DFT results

At the PBEsol ΔSCF on r2SCAN+rVV10 geometries level, a surface Si atom (bonded to 2 Si and Ge, and to F of the adsorbate; 3.0 Å below the adsorbate-free surface's top heavy atom) beside reacted SF6 (split into F4S (with no bond to the surface) and 2 × F (on Si)) on Si0.5Ge0.5(100), with OH on each dimer's Si and H on its Ge, on alternate sides of the row (coverage 0.82 per nm²) (remark: its lab check passed, but had no case like this; one random arrangement of the alloy; other products may be lower) shows a Si 2p3/2 BE (vs. E_vac of the adsorbate-free surface, one-point calibration to experiment) of 104.78 eV and a Si 2p3/2 chemical shift referenced to the substrate's own Si 2p3/2 line of 1.02 eV.

According to PBEsol ΔSCF on r2SCAN+rVV10 geometries, a Si atom (in Cl2Si; bonded to 2 Cl, and to 3 Pd of the surface) of reacted SiH2Cl2 (split into Cl2Si (on Pd) and 2 × H (on Pd)) on pristine Pd(111) (coverage 0.95 per nm²) (remark: its lab check passed, but had no case like this; other products may be lower) has a Si 2p3/2 core-level binding energy relative to E_F (calibrated against one experimental peak) of 100.63 eV.

According to r2SCAN ΔSCF on r2SCAN+rVV10 geometries, a surface Si atom (bonded to H and 3 Si; 0.2 Å below the adsorbate-free surface's top heavy atom) beside reacted SiH2(NHtBu)2 (split into C8H21N2Si (on Si) and H (on Si)) on clean Si(100)-p(2×2) surface with asymmetric dimers (coverage 0.42 per nm²) (remark: its lab check passed, but had no case like this; other products may be lower) has a Si 2p3/2 BE (vs. E_vac of the adsorbate-free surface, one-point calibration to experiment) of 104.10 eV, a Si 2p3/2 chemical shift referenced to the substrate's own Si 2p3/2 line of -0.14 eV, a Si 2p3/2 initial-state shift vs. the substrate line of -0.32 eV and a final-state component of the Si 2p3/2 CLS (referenced to the substrate line) of 0.18 eV.

According to r2SCAN ΔSCF on r2SCAN+rVV10 geometries, a surface Si atom (bonded to O and 2 C, and to Si of the adsorbate; 1.4 Å below the adsorbate-free surface's top heavy atom) beside reacted SiH2 (turned into CH5Si (with CH3 from the slab, on Si)) on (101) face of alpha-cristobalite SiO2 with 2.4 O-bound trimethylsilyl groups and 2.4 OH groups per square nanometre (coverage 0.61 per nm²) (remark: its lab check passed, but had no case like this; one of several forms of this termination; other products may be lower) has a Si 2p3/2 BE (vs. E_vac of the adsorbate-free surface, one-point calibration to experiment) of 105.47 eV, a Si 2p3/2 chemical shift referenced to the substrate's own Si 2p3/2 line of -2.37 eV, a Si 2p3/2 initial-state shift vs. the substrate line of -1.75 eV and a final-state component of the Si 2p3/2 CLS (referenced to the substrate line) of -0.62 eV.